Calculated properties

At the r2SCAN meta-GGA level, the (100) surface of FeSbSe [P21/c] (11.3 Å film) shows a surface energy per unit area of 1.03 J/m².

According to DFT (PBEsol), the (100) surface of SnAg5 [Cmmm] (4.2 Å thick film) has a surface energy per unit area of 0.98 J/m².

At the DFT (PBEsol) level, the (100) surface of Sn5Mo [I4/mcm] (10.7 Å thick film) shows a surface energy per unit area of 0.85 J/m².

According to HSE06 hybrid DFT, the (11-20) surface of CoRu2Mo [P-6m2] (4.0 Å thick film) (remark: doubtful: it includes the strain energy of another functional's geometry) has a surface energy per unit area of 2.33 J/m².